DFT results

HSE06 gives Cu2GaAlS4 (I-4) (remark: without LO-TO splitting) a highest-frequency Γ mode without LO–TO splitting of 438 1/cm.
r2SCAN gives Ag₃O (P3̄1m, no. 162) a bulk modulus B of 113 GPa.
r2SCAN, averaged at 300 K, over all directions predicts that Bi₂SrO₆ (P3̄1m, no. 162) has an average hole effective mass of 5.31 m_e.
r2SCAN+rVV10 predicts that the (100) surface of ZnBe2Te3 (Imm2) has an ionization potential of 5.49 eV.
anisotropic Eliashberg theory in r2SCAN predicts that BiSc₂S (R3̄m, no. 166) has a T_c (anisotropic Eliashberg, r2SCAN) of 1.5 K.
r2SCAN+rVV10 gives AlCdCuTe₃ (Cm, no. 8) an enthalpy of formation of -0.42 eV atom⁻¹.
r2SCAN predicts that NiCoMg (Amm2, no. 38) has a shear elastic modulus of 61 GPa and a modulus of elasticity of 158 GPa.
Boltzmann equation in r2SCAN+rVV10 predicts that ZnCu₂SiSeS₃ (P1, no. 1) (temperature: 300) has an average lattice thermal conductivity at 300 K (r2SCAN+rVV10) of 6.14 W m⁻¹ K⁻¹, a κ_lat along the lowest-conductivity axis (T = 300 K, BTE, r²SCAN) of 5.95 W m⁻¹ K⁻¹, a lattice thermal conductivity anisotropy ratio κ_max/κ_min at 300 K (BTE, r2SCAN) of 1.05, a r2SCAN BTE mode-averaged phonon linewidth normalized by frequency at 300 K of 2.54 % and a r2SCAN BTE coherent share of κ_lat at 300 K of 1.71 %.